Ga3Fe in P42/mnm / r2SCAN / strongest infrared line: 309 cm-1 / strongest infrared line's intensity: 850 km/mol / total infrared intensity: 3567 km/mol / highest polar longitudinal frequency: 380 cm-1